Simulation summary

| formula | space group | theory | result |
|---|---|---|---|
| SrMgZn₂ | #166 | DFT-r2SCAN | ab-plane ρ × λ 11.29 10⁻¹⁶ Ω m²; bulk resistivity × MFP, c direction 23.34 10⁻¹⁶ Ω m² |
| NaCeS2 | R-3m | MVS | magnetization M 0.25 μ_B/atom |